DFT-r2SCAN gives a substitutional Ge impurity at the In site (Ge_In) (site 2 of 3) in In3PAs2 (#4) (1 in 12) (remark: doubtful) a ΔE_sub of 1.47 eV.
DFT-PBEsol predicts that the FeCaPN(100) surface (#129) (7.3 Å film) has a work function Φ of 3.71 eV.